First-principles data

crystal	space group	system	theory	remark	result
Hf(N(CH3)2)4 adspecies on the (100) surface of Hf/N-terminated HfN	-	-	detailed balance with unit sticking on optB88-vdW//rev-vdW-DF2	the same calculation in rev-vdW-DF2 missed its lab check on binding energies; the program warned about an electronic state	log10 of the desorption rate constant in s⁻¹ at 200 °C -13.1; log10 of the desorption rate constant in s⁻¹ at 300 °C -6.8; log10 of the desorption rate constant in s⁻¹ at 400 °C -2.4
alpha-quartz SiO2	-	Bi_Si, N↑ − N↓ equivalent to 1 μB at q = 0 and 0 μB at q = -1	DFT-HSE06	such energies were too low in their lab check	vertical emission energy for radiative electron capture at charge state 0 3.21 eV; vertical electron photoionization energy of the defect in charge state -1 5.91 eV; vertical luminescence energy for valence-band hole capture, initial defect charge -1 1.91 eV; vertical photoionisation energy for hole release from charge state 0 4.62 eV
p(2×2) asymmetric-dimer reconstruction of clean Si(100)	-	Ti atom (in Br3Ti; bonded to 3 Br, and to 4 Si of the surface) of reacted TiBr4 (split into Br3Ti (on Si) and Br (on Si)), areal coverage of 0.85 per square nanometer	r2SCAN ΔSCF on r2SCAN+rVV10 geometries	not checked against measurements; other products may be lower; less sure for a transition metal in a compound	Ti 2p3/2 XPS shift due to initial-state effects, relative to Ti with 4 bonded Br neighbors in TiBr4 vapor -0.40 eV
aqueous [TiF(OH)3(H2O)2] complex	-	distorted octahedral singlet complex	B3LYP-D4/C-PCM with no outer waters	-	highest harmonic vibrational frequency 3837 1/cm
amorphous In-Zn oxide (In:Zn = 1:5)	-	O atom (bonded to 3 In and 1 Zn; 2.95 Å from the defect) at interstitial H (charge -1; as a hydroxyl; nearest metals Zn at 2.4 Å, Zn at 2.5 Å, Zn at 2.5 Å, Zn at 2.5 Å and Zn at 2.6 Å)	DFT-r2SCAN	such values missed their lab check; a learned potential made the glass; it may ionize in a larger cell; metals trap two of the electrons, and in HSE06 such forms are almost never as stable as charge +1	oxygen-17 quadrupolar coupling C_Q 3.25 MHz; asymmetry η_Q of the quadrupole coupling tensor 0.27
beta-Si3N4	P63/m	C on N's site next to interstitial H, charge -1, spin 1/2, on the N site with 3 Si at a mean 1.74 Å, about Cs symmetry, nucleus: Si with 4 N at 1.73 to 1.84 Å, with the most spin, mean of 2 alike	DFT-HSE06	this charge is never the stable one; the isotropic part lacks core polarization	²⁹Si principal hyperfine coupling constant (smallest in magnitude) -29.9 MHz; middle principal silicon-29 HFC value by magnitude -30.0 MHz; largest-magnitude principal value of the ²⁹Si hyperfine tensor -91.7 MHz
gas-phase reaction GeMe3Cl → GeMe3 + Cl	-	-	a collision-limit estimate on ωB97M-V//PBE0-D3(BJ)	not checked against measurements	log10(k∞,max/s⁻¹) at 200 °C -31.3; log10(k∞,max/s⁻¹) at 300 °C -22.9; log10(k∞,max/s⁻¹) at 400 °C -17.0
bare Mo(110)	-	C atom (in C8H10O2Ru; bonded to 3 H and C; one of 2 alike) of reacted tricarbonyl(2,3-dimethylbutadiene)ruthenium (split into C8H10O2Ru (on Mo) and CO (on Mo)), coverage 0.89 per nm²	PBEsol ΔSCF on r2SCAN+rVV10 geometries	its lab check passed, but had no case like this; other products may be lower; the hole is probably overscreened in this small cell; a charge-transfer final state, so the main line may lie higher	C 1s core-level binding energy (CLBE, Fermi-level reference, aligned to one measured peak) 285.01 eV